At the r2SCAN level, Bi in Si(001) at +1.5% strain under Sb at Δμ = −0.46 eV shows a surface energy of 0.761 J/m², a clearing potential of -1.11 eV, a mean surface stress of 0.00558 N/m, a distance to a phase boundary of 0.63 eV and a segregation energy of -1.95 eV.